DFT results

According to DFT (r2SCAN), GaAl<sub>2</sub>P<sub>3</sub> (I-4m2) (+1.2% uniaxial strain along [001]) has a unit cell dimension a of 3.853 angstrom, a cell length c of 16.57 angstrom, a ρ of 2.925 g/cc, a mean nearest-neighbour distance of 2.369 angstrom, a distance from aluminum to the closest atom in its first coordination shell of 2.368 angstrom and a distance from aluminum to the furthest atom in its first coordination sphere of 2.372 angstrom.
According to DFT (r2SCAN), In4Al4NAs7 (R3m) has a unit cell dimension a of 4.071 angstrom, a cell length c of 79.69 angstrom, a ρ of 4.814 g/cc and a mean nearest-neighbour distance of 2.409 angstrom.
According to DFT (PBEsol), Ba<sub>2</sub>SrCa (Cmm2) has a unit cell dimension a of 4.963 angstrom, a b-axis lattice constant of 6.468 angstrom, a cell length c of 12.86 angstrom, a ρ of 3.237 g/cc and a mean nearest-neighbour distance of 3.963 angstrom.
Measurements on BN (P63mc) find a = 2.553, c = 4.228 Å (wurtzite, XRD) and a density of 3.49 g/cm³ (w-BN, wurtzite-like). At the DFT (r2SCAN) level, w-BN shows a unit cell dimension a of 2.546 angstrom, a cell length c of 4.212 angstrom, a ρ of 3.485 g/cc, a mean nearest-neighbour distance of 1.562 angstrom and an average distance between N and its 4 nearest neighbours of 1.566 angstrom.
At the DFT (r2SCAN) level, La<sub>3</sub>CSb (Pm-3m) shows a unit cell dimension a of 5.188 angstrom, a ρ of 6.547 g/cc and a mean nearest-neighbour distance of 2.809 angstrom.
At the DFT (r2SCAN) level, Pb2SiGe3 (Cm) (at 6 GPa) shows a unit cell dimension a of 13.69 angstrom, a b-axis lattice constant of 4.143 angstrom, a cell length c of 5.919 angstrom, a ρ of 7.220 g/cc, a mean nearest-neighbour distance of 2.439 angstrom and a distance from germanium to the closest atom in its first coordination shell of 2.337 angstrom.
At the DFT (r2SCAN) level, SrMgPt<sub>2</sub>Sn (I-4m2) shows a unit cell dimension a of 4.358 angstrom, a cell length c of 11.70 angstrom, a ρ of 9.282 g/cc and a mean nearest-neighbour distance of 2.811 angstrom.
At the hybrid DFT (HSE06) level, PbCd<sub>2</sub>ZnSe<sub>4</sub> (Pm) (+2.4% biaxial strain in the (001) plane) shows a unit cell dimension a of 7.627 angstrom, a b-axis lattice constant of 4.366 angstrom, a cell length c of 7.205 angstrom, a ρ of 5.646 g/cc, a mean nearest-neighbour distance of 2.609 angstrom and a distance from zinc to the closest atom in its first coordination shell of 2.447 angstrom.
According to DFT (r2SCAN), Lu<sub>2</sub>SbTe (C2/m) has a unit cell dimension a of 7.410 angstrom, a b-axis lattice constant of 4.285 angstrom, a cell length c of 7.423 angstrom, a ρ of 8.958 g/cc, a mean nearest-neighbour distance of 3.002 angstrom and an average distance between Lu and its 6 nearest neighbours of 3.029 angstrom.
Measurements on Ag2Al (Mg type (hP2), P63/mmc) find a density of 8.12 g/cm³. According to DFT (r2SCAN), Ag2Al (Cm) has a unit cell dimension a of 10.41 angstrom, a b-axis lattice constant of 2.937 angstrom, a cell length c of 6.691 angstrom, a ρ of 8.101 g/cc, a mean nearest-neighbour distance of 2.749 angstrom and a ∠(a, c) of the conventional cell of 103.3 °.
According to hybrid DFT (HSE06), thortveitite-type Sc<sub>2</sub>Ge<sub>2</sub>O<sub>7</sub> (C2/m) (-0.75% biaxial strain in the (100) plane) has a unit cell dimension a of 6.585 angstrom, a b-axis lattice constant of 8.654 angstrom, a cell length c of 4.886 angstrom, a ρ of 4.241 g/cc, a mean nearest-neighbour distance of 1.800 angstrom and a distance from germanium to the closest atom in its first coordination shell of 1.720 angstrom.
According to r2SCAN+D3(BJ), Hf2TiTe6 (P-3m1) has a unit cell dimension a of 3.909 angstrom, a cell length c of 20.03 angstrom, a ρ of 7.332 g/cc, a mean nearest-neighbour distance of 2.842 angstrom, a distance from tellurium to the closest atom in its first coordination shell of 2.789 angstrom and a distance from tellurium to the furthest atom in its first coordination sphere of 2.869 angstrom.